formula & symmetry & functional & remark & DOS within ~0.2 eV of E$_F$ [states/eV per atom] \\
\hline
TiGe & P6$_3$/mmc & DFT-r2SCAN & doubtful & 0.378 \\